NiSbTe in P21/c
functional: r²SCAN
average Bader volume of Ni: 13.5 Å3
average Bader volume of Sb: 24.8 Å3
average Bader volume of Te: 27.8 Å3

V2Zn3Si4O14 in No. 15
functional: r2SCAN+U
average Bader volume of Zn: 11.0 Å3
average Bader volume of V: 8.1 Å3
average Bader volume of Si: 2.7 Å3
average Bader volume of O: 14.1 Å3

Fe25Mo4 in No. 217
functional: r²SCAN
average Bader volume of Mo: 15.1 Å3
average Bader volume of Fe: 11.9 Å3

ZnAg6La2 in No. 164
functional: r²SCAN
average Bader volume of La: 23.2 Å3
average Bader volume of Ag: 21.9 Å3
average Bader volume of Zn: 17.5 Å3

NiBi4S7 in No. 12
functional: r²SCAN
average Bader volume of Bi: 22.5 Å3
average Bader volume of Ni: 11.7 Å3
average Bader volume of S: 26.8 Å3

Li8PoO6 in No. 148
functional: r²SCAN
average Bader volume of Li: 3.0 Å3
average Bader volume of Po: 15.6 Å3
average Bader volume of O: 17.4 Å3

Ba2NpO10P2 in No. 12
functional: r2SCAN+U
average Bader volume of Ba: 24.9 Å3
average Bader volume of Np: 14.6 Å3
average Bader volume of P: 2.9 Å3
average Bader volume of O: 16.3 Å3

ScGe3Te6 in No. 11
functional: r2SCAN+rVV10
average Bader volume of Sc: 12.2 Å3
average Bader volume of Ge: 21.4 Å3
average Bader volume of Te: 35.9 Å3

Rh2TiMg in No. 123
functional: r²SCAN
average Bader volume of Mg: 5.2 Å3
average Bader volume of Ti: 9.0 Å3
average Bader volume of Rh: 22.3 Å3

BiGa2Ag2 in No. 139
functional: r²SCAN
average Bader volume of Ag: 20.0 Å3
average Bader volume of Ga: 17.4 Å3
average Bader volume of Bi: 28.3 Å3

Pt2Mg9Ca in No. 141
functional: r²SCAN
average Bader volume of Ca: 17.9 Å3
average Bader volume of Mg: 12.8 Å3
average Bader volume of Pt: 59.2 Å3

Y6As2PS3 in C2/m
functional: r²SCAN
average Bader volume of Y: 15.4 Å3
average Bader volume of As: 31.9 Å3
average Bader volume of P: 30.4 Å3
average Bader volume of S: 28.5 Å3

NaAs in No. 14
functional: r²SCAN
average Bader volume of Na: 10.2 Å3
average Bader volume of As: 36.6 Å3

RbSb2Se4 in No. 2
functional: r2SCAN+rVV10
average Bader volume of Rb: 28.3 Å3
average Bader volume of Sb: 24.6 Å3
average Bader volume of Se: 32.9 Å3

Ir6Rh3Cr in No. 11
functional: r²SCAN
average Bader volume of Cr: 8.9 Å3
average Bader volume of Rh: 13.1 Å3
average Bader volume of Ir: 15.1 Å3

Pd2Y3La2 in No. 12
functional: r²SCAN
average Bader volume of La: 31.7 Å3
average Bader volume of Y: 22.8 Å3
average Bader volume of Pd: 34.2 Å3

RuBa2O2Se2 in No. 12
functional: r²SCAN
average Bader volume of Ba: 25.5 Å3
average Bader volume of Ru: 14.4 Å3
average Bader volume of O: 13.8 Å3
average Bader volume of Se: 31.4 Å3

Al7Rh4La3 in No. 12
functional: r²SCAN
average Bader volume of La: 21.0 Å3
average Bader volume of Rh: 29.7 Å3
average Bader volume of Al: 12.3 Å3

LiRb3Cs2I6 in No. 12
functional: r2SCAN+rVV10
average Bader volume of Cs: 40.7 Å3
average Bader volume of Rb: 31.4 Å3
average Bader volume of Li: 5.3 Å3
average Bader volume of I: 63.0 Å3

MgFeSe2O8 in No. 119
functional: r2SCAN+U
average Bader volume of Mg: 5.0 Å3
average Bader volume of Fe: 9.4 Å3
average Bader volume of Se: 7.9 Å3
average Bader volume of O: 13.7 Å3

CuPt6Pd5 in No. 71
functional: r²SCAN
average Bader volume of Pd: 13.9 Å3
average Bader volume of Pt: 16.3 Å3
average Bader volume of Cu: 10.3 Å3

ZnLaSi2 in No. 141
functional: r²SCAN
average Bader volume of La: 21.9 Å3
average Bader volume of Zn: 16.4 Å3
average Bader volume of Si: 20.7 Å3

Cu2GeF8 in No. 12
functional: r2SCAN+U+rVV10
average Bader volume of Cu: 9.4 Å3
average Bader volume of Ge: 5.4 Å3
average Bader volume of F: 12.8 Å3

Al4ZrSc in No. 216
functional: r²SCAN
average Bader volume of Sc: 12.3 Å3
average Bader volume of Zr: 18.4 Å3
average Bader volume of Al: 18.9 Å3